Computed values

According to r2SCAN+rVV10, Sr3HfBi5 in P6_3/mcm has a heat of formation of -0.73 eV per atom.
According to r²SCAN, Rb2CdTiO4 in I-4 has a heat of formation of -2.25 eV per atom.
At the vdW-DF-cx level, kyawthuite (BiSbO4) shows a heat of formation of -1.45 eV per atom.
According to r²SCAN, ReTcB4 in P-6m2 has a heat of formation of -0.47 eV per atom.
At the r²SCAN level, LaVTcB6 in Imm2 shows a heat of formation of -0.60 eV per atom.
At the r²SCAN level, Lu2Hf2TaAg3 in P4/mmm shows a heat of formation of -0.12 eV per atom.
At the HSE level, Nb2Pd3Se8 in Pbam shows a heat of formation of -0.77 eV per atom.
At the r2SCAN+rVV10 level, NaMgPO4 in Pc shows a heat of formation of -2.70 eV per atom.
At the GGA-PBEsol level, Li3MgSn4 in P4/mmm shows a heat of formation of -0.32 eV per atom.
At the r²SCAN level, Sm2OSeF2 in P6_3/m shows a heat of formation of -3.73 eV per atom.
At the r²SCAN level, SrNi2Si2 in I4/mmm shows a heat of formation of -0.43 eV per atom.
According to r2SCAN+rVV10, AgGe2SbTe4 in R-3m has a heat of formation of -0.05 eV per atom.
According to r²SCAN, YbCuAs in P6_3/mmc has a heat of formation of -0.96 eV per atom.
According to r²SCAN, Sr3In11 in Immm has a heat of formation of -0.42 eV per atom.
According to r²SCAN, CaZnB2 in R3m has a heat of formation of 0.03 eV per atom.
At the GGA-PBEsol level, Na2Li7As3 in I4/mmm shows a heat of formation of -0.62 eV per atom.
According to r²SCAN, Nb4Mo2ZnSn in Pmmm has a heat of formation of -0.06 eV per atom.
At the r²SCAN level, CsRb(N3)2 in R-3m shows a heat of formation of -0.15 eV per atom.
According to r²SCAN, BaZnSn3 in I4mm has a heat of formation of -0.40 eV per atom.
At the DFT-LDA level, Ta2Si2CN4 in P-3m1 shows a heat of formation of -1.16 eV per atom.
According to r2SCAN+rVV10, Ca(OH)Cl in P6_3mc has a heat of formation of -2.40 eV per atom.
According to r²SCAN, TiMoRe2 in Fm-3m has a heat of formation of -0.34 eV per atom.
At the GGA-PBE level, Sn2TeS in Pmn2_1 shows a heat of formation of -0.33 eV per atom.
According to r2SCAN+rVV10, AgNbCl6 in R-3 has a heat of formation of -1.35 eV per atom.